First-principles data

gaseous Sc(C5H4SiMe3)3 (C5H4SiMe3 has SMILES C[Si](C)(C)c1cc[cH-]c1), from the crystal with space group Pbca, 8 formula units per primitive cell, hypothetical packing copied from the Lu analogue | rev-vdW-DF2 | total dipole moment 0.03 D | average Sc–C bond length 2.583 Å
a 5-atom Al cluster on bare TaC(100), lowest form found, unreacted with the surface | RPBE (remark: the same calculation in r2SCAN+rVV10 missed its lab check; a larger cell may hold a lower, longer shape) | energy released per atom when isolated adatoms aggregate into the cluster (positive if exothermic) 0.33 eV | ΔE for detaching one adatom to infinite separation on the surface 0.32 eV | excess energy per atom relative to the bulk metal 0.17 eV | cluster binding energy per atom with respect to atoms in vacuum (> 0 if bound) 2.99 eV | energy to split into supported clusters of 3 and 2 atoms 0.30 eV
zinc-blende SiGe [F-43m], Au on Si's site, an ordered alloy, net spin 2 μB at charge +1 and 1 μB at charge 0 | DD-r²SCAN (remark: the spin is unsure; a lower electronic state was found; such values missed their lab check) | E$_{em}$ for electron capture at q = +1 (vertical, if radiative) 0.81 eV | vertical photoionisation energy for electron release from charge state 0 1.01 eV | vertical photoluminescence energy for hole capture at charge 0 0.08 eV | optical ionization energy (vertical) for hole detrapping from charge +1 0.29 eV
HZO [Pc], carbon-on-oxygen substitution neighboring hydrogen in an interstitial position ($\mathrm{C_{O}}$–$\mathrm{H_{i}}$), O site, 2 Hf + 1 Zr neighbours at a mean 2.11 Å, net moment 1 μB at charge 0 and 0 μB at charge -1, metastable form at charge -1 | HISS + one-dimensional multiphonon theory with HSE06 coupling (remark: one charge is never the lowest (negative U); depends on where the coupling is taken; such values missed their lab check badly, and real capture can be far faster) | electron capture cross section by direct multiphonon emission at 300 K for the defect in charge state 0 1.3e-22 cm²
InGaZnO$_4$ quenched into the amorphous state at 270 K ps⁻¹, Zn atom (bonded to 4 O; 2.43 Å from the defect) at interstitial H (charge -1; as a hydroxyl; nearest metals Zn at 2.3 Å, Zn at 2.4 Å, In at 3.0 Å, Ga at 3.0 Å and In at 3.0 Å) | HSE06 on r²SCAN geometries (remark: such values missed their lab check; a learned potential made the glass; metals trap two of the electrons, and in HSE06 such forms are almost never as stable as charge +1) | electric quadrupole interaction constant C_Q(⁶⁷Zn) -31.7 MHz
amorphous InGaZnO_x (In/Ga/Zn molar ratio 1/3/2), Ga atom (bonded to 4 O at 1.85 to 1.87 Å), defect-free, melt-quenched sample 8 | HSE06 on r²SCAN geometries (remark: such values missed their lab check; a learned potential made the glass) | C_Q (e²qQ/h) of ⁷¹Ga -11.3 MHz
F-for-O substitution in amorphous Ga-Zn oxide with 1 Ga to every 1 Zn, O site, d(Ga–O) = 1.84, 1.89 Å and d(Zn–O) = 1.91 Å in the defect-free cell | HSE06 (relaxed in HSE06) (remark: a learned potential made the glass; not checked against measurements; one site in one model; includes a lasting rearrangement of the glass) | V_O filling energy per ½F$_2$ (charge 0 vacant, +1 occupied, ε$_F$ at the CBM, negative if energy is released) -3.76 eV | V_O filling energy per ½F$_2$ (charge +2 vacant, +1 occupied, ε$_F$ at the CBM, negative if energy is released) -5.24 eV
carbon [Fd$\bar{3}$m], substitutional fluorine (FC), charge -1, C3v symmetry, atom: the defect's F, with 1 C as neighbours | RPBE at r²SCAN's lattice | largest wavenumber from the one-atom partial Hessian (rest of the lattice frozen) 779 cm^-1